Simulation summary

K₃Cs₃TeS₂Se₃ in R3 | LDA | calculated bandgap energy: 0.80 eV